Compound & Symmetry & Functional & Resistivity at 300 K [μΩ cm] \\
\hline
cubic TiTaMo2 & F-43m, No. 216 & r²SCAN & 13.4 \\